DFT results

amorphous mixed oxide of indium, gallium and zinc in the atomic proportions 1:2:1, 18 Zn atoms, sample 5, generated by quenching, no defect introduced
functional: DFT (r2SCAN)
remark: not checked against measurements; a learned potential made the glass
rms deviation of per-atom initial-state Zn 1s shifts from their mean: 0.38 eV
min. Zn 1s ΔEB (initial state, vs. mean): -0.66 eV
max. initial-state Zn 1s BE shift (vs. the mean of these Zn atoms): 0.60 eV